Computed values

Formula  Space group  System  Method  Result
hexagonal antiperovskite Ba3SbN  -  -  AMSET without the carriers' screening of phonons (r²SCAN's bands fitted to HSE06's, with spin-orbit coupling)  hole mobility at 600 K (AMSET) 22 cm²/(V s); AMSET-calculated p-type power factor maximized over carrier concentration at 600 K 3.9 μW/(cm K²); p-type Seebeck coefficient S (10¹⁹ cm⁻³, 600 K, AMSET) 269 μV K⁻¹; dimensionless figure of merit at 600 K, optimized over hole concentration, for an assumed phonon thermal conductivity 0.19; second-best-axis μp at 600 K computed with AMSET 20 cm²/(V s); hole POP scattering rate at 600 K (undoped crystal) 203.6 per ps
Bi4Se3S3  Pmc21  -  AMSET without the carriers' screening of phonons (r²SCAN's bands fitted to HSE06's, with spin-orbit coupling)  hole mobility at 600 K (AMSET) 3 cm²/(V s); AMSET-calculated p-type power factor maximized over carrier concentration at 600 K 2.2 μW/(cm K²); p-type Seebeck coefficient S (10¹⁹ cm⁻³, 600 K, AMSET) 403 μV K⁻¹; dimensionless figure of merit at 600 K, optimized over hole concentration, for an assumed phonon thermal conductivity 0.13; second-best-axis μp at 600 K computed with AMSET 4 cm²/(V s); hole POP scattering rate at 600 K (undoped crystal) 340.0 per ps
GeSi2Te6  C2/c  -  AMSET without the carriers' screening of phonons (r²SCAN's bands fitted to HSE06's, with spin-orbit coupling)  hole mobility at 600 K (AMSET) 48 cm²/(V s); AMSET-calculated p-type power factor maximized over carrier concentration at 600 K 6.4 μW/(cm K²); p-type Seebeck coefficient S (10¹⁹ cm⁻³, 600 K, AMSET) 284 μV K⁻¹; dimensionless figure of merit at 600 K, optimized over hole concentration, for an assumed phonon thermal conductivity 0.31; second-best-axis μp at 600 K computed with AMSET 39 cm²/(V s); hole POP scattering rate at 600 K (undoped crystal) 64.9 per ps
KNbSe2  P63/mmc  -  AMSET without the carriers' screening of phonons (r²SCAN's bands fitted to HSE06's, with spin-orbit coupling)  hole mobility at 600 K (AMSET) 65 cm²/(V s); AMSET-calculated p-type power factor maximized over carrier concentration at 600 K 27.7 μW/(cm K²); p-type Seebeck coefficient S (10¹⁹ cm⁻³, 600 K, AMSET) 403 μV K⁻¹; dimensionless figure of merit at 600 K, optimized over hole concentration, for an assumed phonon thermal conductivity 1.10; second-best-axis μp at 600 K computed with AMSET 79 cm²/(V s); hole POP scattering rate at 600 K (undoped crystal) 40.9 per ps
Bi4Te3S3  R3m  -  AMSET without the carriers' screening of phonons (r²SCAN's bands fitted to HSE06's, with spin-orbit coupling)  hole mobility at 600 K (AMSET) 24 cm²/(V s); AMSET-calculated p-type power factor maximized over carrier concentration at 600 K 5.1 μW/(cm K²); p-type Seebeck coefficient S (10¹⁹ cm⁻³, 600 K, AMSET) 118 μV K⁻¹; dimensionless figure of merit at 600 K, optimized over hole concentration, for an assumed phonon thermal conductivity 0.21; second-best-axis μp at 600 K computed with AMSET 31 cm²/(V s); hole POP scattering rate at 600 K (undoped crystal) 146.8 per ps
ottemannite tin sesquisulfide  -  temperature: 600, carriers: holes, doping: 19  AMSET, without screening, in r²SCAN with spin-orbit coupling  hole mobility at 600 K (AMSET) 6 cm²/(V s); p-type Seebeck coefficient S (10¹⁹ cm⁻³, 600 K, AMSET) 420 μV K⁻¹; AMSET-calculated p-type power factor maximized over carrier concentration at 600 K 6.0 μW/(cm K²)
sulvanite-type Cu3TaS4  P-43m  -  AMSET without the carriers' screening of phonons (r²SCAN's bands fitted to HSE06's, with spin-orbit coupling)  hole mobility at 600 K (AMSET) 59 cm²/(V s); AMSET-calculated p-type power factor maximized over carrier concentration at 600 K 31.3 μW/(cm K²); p-type Seebeck coefficient S (10¹⁹ cm⁻³, 600 K, AMSET) 498 μV K⁻¹; dimensionless figure of merit at 600 K, optimized over hole concentration, for an assumed phonon thermal conductivity 1.09; second-best-axis μp at 600 K computed with AMSET 59 cm²/(V s); hole POP scattering rate at 600 K (undoped crystal) 26.1 per ps
ZnIn2GeN4  I-42m  -  AMSET without the carriers' screening of phonons (r²SCAN's bands fitted to HSE06's, with spin-orbit coupling)  hole mobility at 600 K (AMSET) 13 cm²/(V s); AMSET-calculated p-type power factor maximized over carrier concentration at 600 K 19.8 μW/(cm K²); p-type Seebeck coefficient S (10¹⁹ cm⁻³, 600 K, AMSET) 482 μV K⁻¹; dimensionless figure of merit at 600 K, optimized over hole concentration, for an assumed phonon thermal conductivity 0.71; second-best-axis μp at 600 K computed with AMSET 12 cm²/(V s); hole POP scattering rate at 600 K (undoped crystal) 120.5 per ps
Be2GeSiAs4  I-4  -  AMSET without the carriers' screening of phonons (r²SCAN's bands fitted to HSE06's, with spin-orbit coupling)  hole mobility at 600 K (AMSET) 206 cm²/(V s); AMSET-calculated p-type power factor maximized over carrier concentration at 600 K 45.5 μW/(cm K²); p-type Seebeck coefficient S (10¹⁹ cm⁻³, 600 K, AMSET) 366 μV K⁻¹; dimensionless figure of merit at 600 K, optimized over hole concentration, for an assumed phonon thermal conductivity 1.28; second-best-axis μp at 600 K computed with AMSET 210 cm²/(V s); hole POP scattering rate at 600 K (undoped crystal) 17.0 per ps
In4S3  Pnnm  temperature: 600, carriers: holes, doping: 19  AMSET, without screening, in r²SCAN with spin-orbit coupling  hole mobility at 600 K (AMSET) 19 cm²/(V s); p-type Seebeck coefficient S (10¹⁹ cm⁻³, 600 K, AMSET) 297 μV K⁻¹; AMSET-calculated p-type power factor maximized over carrier concentration at 600 K 3.6 μW/(cm K²)
RbSbBrF3  P-1  -  AMSET without the carriers' screening of phonons (r²SCAN's bands fitted to HSE06's, with spin-orbit coupling)  hole mobility at 600 K (AMSET) 0.0 cm²/(V s); AMSET-calculated p-type power factor maximized over carrier concentration at 600 K 0.6 μW/(cm K²); p-type Seebeck coefficient S (10¹⁹ cm⁻³, 600 K, AMSET) 574 μV K⁻¹; dimensionless figure of merit at 600 K, optimized over hole concentration, for an assumed phonon thermal conductivity 0.04; second-best-axis μp at 600 K computed with AMSET 0.0 cm²/(V s); hole POP scattering rate at 600 K (undoped crystal) 1969.9 per ps
chalcopyrite magnesium silicon arsenide  -  -  AMSET without the carriers' screening of phonons (r²SCAN's bands fitted to HSE06's, with spin-orbit coupling)  hole mobility at 600 K (AMSET) 65 cm²/(V s); AMSET-calculated p-type power factor maximized over carrier concentration at 600 K 18.7 μW/(cm K²); p-type Seebeck coefficient S (10¹⁹ cm⁻³, 600 K, AMSET) 329 μV K⁻¹; dimensionless figure of merit at 600 K, optimized over hole concentration, for an assumed phonon thermal conductivity 0.54; second-best-axis μp at 600 K computed with AMSET 53 cm²/(V s); hole POP scattering rate at 600 K (undoped crystal) 47.4 per ps
bismuth tantalate (BiTaO4)  Pnna  -  AMSET without the carriers' screening of phonons (r²SCAN's bands fitted to HSE06's, with spin-orbit coupling)  hole mobility at 600 K (AMSET) 1 cm²/(V s); AMSET-calculated p-type power factor maximized over carrier concentration at 600 K 3.3 μW/(cm K²); p-type Seebeck coefficient S (10¹⁹ cm⁻³, 600 K, AMSET) 542 μV K⁻¹; dimensionless figure of merit at 600 K, optimized over hole concentration, for an assumed phonon thermal conductivity 0.18; second-best-axis μp at 600 K computed with AMSET 1 cm²/(V s); hole POP scattering rate at 600 K (undoped crystal) 593.0 per ps
ZnAlSbTe  Pmn21  temperature: 600, bands: hse06, carriers: holes, doping: 19  AMSET without the carriers' screening of phonons (r²SCAN's bands fitted to HSE06's, with spin-orbit coupling)  hole mobility at 600 K (AMSET) 59 cm²/(V s); second-best-axis μp at 600 K computed with AMSET 56 cm²/(V s); ratio of POP to total scattering rate for holes in the pristine crystal at T = 600 K 92 %; hole POP scattering rate at 600 K (undoped crystal) 58.6 per ps; AMSET-calculated mobility at 600 K for a hole concentration of 10¹⁹ cm⁻³ 43 cm²/(V s); AMSET electrical conductivity at 600 K for a hole concentration of 10¹⁹ cm⁻³ 68 S/cm
TlBr2  Pnna  -  AMSET without the carriers' screening of phonons (r²SCAN's bands fitted to HSE06's, with spin-orbit coupling)  hole mobility at 600 K (AMSET) 0.0 cm²/(V s); AMSET-calculated p-type power factor maximized over carrier concentration at 600 K 0.3 μW/(cm K²); p-type Seebeck coefficient S (10¹⁹ cm⁻³, 600 K, AMSET) 545 μV K⁻¹; dimensionless figure of merit at 600 K, optimized over hole concentration, for an assumed phonon thermal conductivity 0.02; second-best-axis μp at 600 K computed with AMSET 0.0 cm²/(V s); hole POP scattering rate at 600 K (undoped crystal) 2030.0 per ps
MgCdSi2As4  I-4  -  AMSET without the carriers' screening of phonons (r²SCAN's bands fitted to HSE06's, with spin-orbit coupling)  hole mobility at 600 K (AMSET) 53 cm²/(V s); AMSET-calculated p-type power factor maximized over carrier concentration at 600 K 24.0 μW/(cm K²); p-type Seebeck coefficient S (10¹⁹ cm⁻³, 600 K, AMSET) 376 μV K⁻¹; dimensionless figure of merit at 600 K, optimized over hole concentration, for an assumed phonon thermal conductivity 0.73; second-best-axis μp at 600 K computed with AMSET 48 cm²/(V s); hole POP scattering rate at 600 K (undoped crystal) 53.5 per ps
Bi2OF4  C2/c  -  AMSET without the carriers' screening of phonons (r²SCAN's bands fitted to HSE06's, with spin-orbit coupling)  hole mobility at 600 K (AMSET) 0.0 cm²/(V s); AMSET-calculated p-type power factor maximized over carrier concentration at 600 K 0.8 μW/(cm K²); p-type Seebeck coefficient S (10¹⁹ cm⁻³, 600 K, AMSET) 546 μV K⁻¹; dimensionless figure of merit at 600 K, optimized over hole concentration, for an assumed phonon thermal conductivity 0.05; second-best-axis μp at 600 K computed with AMSET 0.0 cm²/(V s); hole POP scattering rate at 600 K (undoped crystal) 1211.3 per ps
Zn2GeTe4  I-42m  -  AMSET without the carriers' screening of phonons (r²SCAN's bands fitted to HSE06's, with spin-orbit coupling)  hole mobility at 600 K (AMSET) 44 cm²/(V s); p-type Seebeck coefficient S (10¹⁹ cm⁻³, 600 K, AMSET) 385 μV K⁻¹; second-best-axis μp at 600 K computed with AMSET 43 cm²/(V s); hole POP scattering rate at 600 K (undoped crystal) 62.1 per ps; ratio of POP to total scattering rate for holes in the pristine crystal at T = 600 K 88 %; AMSET electrical conductivity at 600 K for a hole concentration of 10¹⁹ cm⁻³ 55 S/cm
CuZn2GaTe4  I-42m  -  AMSET without the carriers' screening of phonons (r²SCAN's bands fitted to HSE06's, with spin-orbit coupling)  hole mobility at 600 K (AMSET) 56 cm²/(V s); AMSET-calculated p-type power factor maximized over carrier concentration at 600 K 19.8 μW/(cm K²); p-type Seebeck coefficient S (10¹⁹ cm⁻³, 600 K, AMSET) 359 μV K⁻¹; dimensionless figure of merit at 600 K, optimized over hole concentration, for an assumed phonon thermal conductivity 0.71; second-best-axis μp at 600 K computed with AMSET 55 cm²/(V s); hole POP scattering rate at 600 K (undoped crystal) 59.0 per ps
stannite-type Cu2ZnSiTe4  -  -  AMSET without the carriers' screening of phonons (r²SCAN's bands fitted to HSE06's, with spin-orbit coupling)  hole mobility at 600 K (AMSET) 111 cm²/(V s); AMSET-calculated p-type power factor maximized over carrier concentration at 600 K 29.6 μW/(cm K²); p-type Seebeck coefficient S (10¹⁹ cm⁻³, 600 K, AMSET) 349 μV K⁻¹; dimensionless figure of merit at 600 K, optimized over hole concentration, for an assumed phonon thermal conductivity 0.98; second-best-axis μp at 600 K computed with AMSET 109 cm²/(V s); hole POP scattering rate at 600 K (undoped crystal) 30.0 per ps
ScVNi2Sn2  R3m  -  AMSET without the carriers' screening of phonons (r²SCAN's bands fitted to HSE06's, with spin-orbit coupling)  hole mobility at 600 K (AMSET) 22 cm²/(V s); AMSET-calculated p-type power factor maximized over carrier concentration at 600 K 63.0 μW/(cm K²); p-type Seebeck coefficient S (10¹⁹ cm⁻³, 600 K, AMSET) 489 μV K⁻¹; dimensionless figure of merit at 600 K, optimized over hole concentration, for an assumed phonon thermal conductivity 1.41; second-best-axis μp at 600 K computed with AMSET 32 cm²/(V s); hole POP scattering rate at 600 K (undoped crystal) 40.8 per ps
AgAlSnSe4  I-4  -  AMSET without the carriers' screening of phonons (r²SCAN's bands fitted to HSE06's, with spin-orbit coupling)  hole mobility at 600 K (AMSET) 5 cm²/(V s); AMSET-calculated p-type power factor maximized over carrier concentration at 600 K 7.5 μW/(cm K²); p-type Seebeck coefficient S (10¹⁹ cm⁻³, 600 K, AMSET) 478 μV K⁻¹; dimensionless figure of merit at 600 K, optimized over hole concentration, for an assumed phonon thermal conductivity 0.34; second-best-axis μp at 600 K computed with AMSET 5 cm²/(V s); hole POP scattering rate at 600 K (undoped crystal) 214.9 per ps
Pb2SeS  R-3m  -  AMSET without the carriers' screening of phonons (r²SCAN's bands fitted to HSE06's, with spin-orbit coupling)  hole mobility at 600 K (AMSET) 117 cm²/(V s); AMSET-calculated p-type power factor maximized over carrier concentration at 600 K 10.6 μW/(cm K²); p-type Seebeck coefficient S (10¹⁹ cm⁻³, 600 K, AMSET) 223 μV K⁻¹; dimensionless figure of merit at 600 K, optimized over hole concentration, for an assumed phonon thermal conductivity 0.43; second-best-axis μp at 600 K computed with AMSET 121 cm²/(V s); hole POP scattering rate at 600 K (undoped crystal) 107.0 per ps
half-Heusler ScRhTe  -  temperature: 600, bands: hse06, carriers: holes, doping: 19  AMSET without the carriers' screening of phonons (r²SCAN's bands fitted to HSE06's, with spin-orbit coupling)  hole mobility at 600 K (AMSET) 133 cm²/(V s); second-best-axis μp at 600 K computed with AMSET 133 cm²/(V s); ratio of POP to total scattering rate for holes in the pristine crystal at T = 600 K 95 %; hole POP scattering rate at 600 K (undoped crystal) 40.5 per ps; AMSET-calculated mobility at 600 K for a hole concentration of 10¹⁹ cm⁻³ 102 cm²/(V s); AMSET electrical conductivity at 600 K for a hole concentration of 10¹⁹ cm⁻³ 163 S/cm
BaAgTeF  P4/nmm  -  AMSET without the carriers' screening of phonons (r²SCAN's bands fitted to HSE06's, with spin-orbit coupling)  hole mobility at 600 K (AMSET) 7 cm²/(V s); AMSET-calculated p-type power factor maximized over carrier concentration at 600 K 2.7 μW/(cm K²); p-type Seebeck coefficient S (10¹⁹ cm⁻³, 600 K, AMSET) 354 μV K⁻¹; dimensionless figure of merit at 600 K, optimized over hole concentration, for an assumed phonon thermal conductivity 0.15; second-best-axis μp at 600 K computed with AMSET 11 cm²/(V s); hole POP scattering rate at 600 K (undoped crystal) 343.0 per ps
Cs4P2Se9  C2/c  -  AMSET without the carriers' screening of phonons (r²SCAN's bands fitted to HSE06's, with spin-orbit coupling)  hole mobility at 600 K (AMSET) 0.0 cm²/(V s); AMSET-calculated p-type power factor maximized over carrier concentration at 600 K 0.2 μW/(cm K²); p-type Seebeck coefficient S (10¹⁹ cm⁻³, 600 K, AMSET) 564 μV K⁻¹; dimensionless figure of merit at 600 K, optimized over hole concentration, for an assumed phonon thermal conductivity 0.01; second-best-axis μp at 600 K computed with AMSET 0.0 cm²/(V s); hole POP scattering rate at 600 K (undoped crystal) 1334.3 per ps
CuBe2GaTe4  I-4  temperature: 600, bands: hse06, carriers: holes, doping: 19  AMSET without the carriers' screening of phonons (r²SCAN's bands fitted to HSE06's, with spin-orbit coupling)  hole mobility at 600 K (AMSET) 95 cm²/(V s); second-best-axis μp at 600 K computed with AMSET 93 cm²/(V s); ratio of POP to total scattering rate for holes in the pristine crystal at T = 600 K 93 %; hole POP scattering rate at 600 K (undoped crystal) 38.6 per ps; AMSET-calculated mobility at 600 K for a hole concentration of 10¹⁹ cm⁻³ 67 cm²/(V s); AMSET electrical conductivity at 600 K for a hole concentration of 10¹⁹ cm⁻³ 107 S/cm
Cd2Sn2SbP3  C2  -  AMSET without the carriers' screening of phonons (r²SCAN's bands fitted to HSE06's, with spin-orbit coupling)  hole mobility at 600 K (AMSET) 81 cm²/(V s); p-type Seebeck coefficient S (10¹⁹ cm⁻³, 600 K, AMSET) 370 μV K⁻¹; second-best-axis μp at 600 K computed with AMSET 75 cm²/(V s); hole POP scattering rate at 600 K (undoped crystal) 38.0 per ps; ratio of POP to total scattering rate for holes in the pristine crystal at T = 600 K 89 %; AMSET electrical conductivity at 600 K for a hole concentration of 10¹⁹ cm⁻³ 91 S/cm
MgZn2S3  Cmc21  -  AMSET without the carriers' screening of phonons (r²SCAN's bands fitted to HSE06's, with spin-orbit coupling)  hole mobility at 600 K (AMSET) 5 cm²/(V s); AMSET-calculated p-type power factor maximized over carrier concentration at 600 K 10.2 μW/(cm K²); p-type Seebeck coefficient S (10¹⁹ cm⁻³, 600 K, AMSET) 489 μV K⁻¹; dimensionless figure of merit at 600 K, optimized over hole concentration, for an assumed phonon thermal conductivity 0.41; second-best-axis μp at 600 K computed with AMSET 5 cm²/(V s); hole POP scattering rate at 600 K (undoped crystal) 255.1 per ps
Tl2Ag2SnTe4  Fmm2  -  AMSET without the carriers' screening of phonons (r²SCAN's bands fitted to HSE06's, with spin-orbit coupling)  hole mobility at 600 K (AMSET) 12 cm²/(V s); AMSET-calculated p-type power factor maximized over carrier concentration at 600 K 4.2 μW/(cm K²); p-type Seebeck coefficient S (10¹⁹ cm⁻³, 600 K, AMSET) 324 μV K⁻¹; dimensionless figure of merit at 600 K, optimized over hole concentration, for an assumed phonon thermal conductivity 0.19; second-best-axis μp at 600 K computed with AMSET 5 cm²/(V s); hole POP scattering rate at 600 K (undoped crystal) 256.0 per ps
Ga2AlN3  Cmc21  temperature: 600, bands: hse06, carriers: holes, doping: 19  AMSET without the carriers' screening of phonons (r²SCAN's bands fitted to HSE06's, with spin-orbit coupling)  hole mobility at 600 K (AMSET) 9 cm²/(V s); second-best-axis μp at 600 K computed with AMSET 7 cm²/(V s); ratio of POP to total scattering rate for holes in the pristine crystal at T = 600 K 88 %; hole POP scattering rate at 600 K (undoped crystal) 107.0 per ps; AMSET-calculated mobility at 600 K for a hole concentration of 10¹⁹ cm⁻³ 6 cm²/(V s); AMSET electrical conductivity at 600 K for a hole concentration of 10¹⁹ cm⁻³ 10 S/cm
Li2PtO2  Immm  -  AMSET without the carriers' screening of phonons (r²SCAN's bands fitted to HSE06's, with spin-orbit coupling)  hole mobility at 600 K (AMSET) 3 cm²/(V s); AMSET-calculated p-type power factor maximized over carrier concentration at 600 K 7.3 μW/(cm K²); p-type Seebeck coefficient S (10¹⁹ cm⁻³, 600 K, AMSET) 526 μV K⁻¹; dimensionless figure of merit at 600 K, optimized over hole concentration, for an assumed phonon thermal conductivity 0.36; second-best-axis μp at 600 K computed with AMSET 2 cm²/(V s); hole POP scattering rate at 600 K (undoped crystal) 336.6 per ps